{"compound": "holmium potassium selenide (HoKSe₂)", "space_group": "#166", "method": "DFT-HSE06", "max. atomic spin moment m_s [μB]": 3.945}
{"compound": "In₄PSb₃", "space_group": "#121", "system": "fixed In₄AsSb₃ cell", "method": "PET-OMAD-S (machine-learned potential)", "c44 [GPa]": 27.69, "Poisson's ratio (Voigt–Reuss–Hill average)": 0.281, "polycrystalline longitudinal sound velocity [km/s]": 3.541, "shear sound speed (polycrystalline) [km/s]": 1.955, "Debye temperature from elastic constants [K]": 202.5}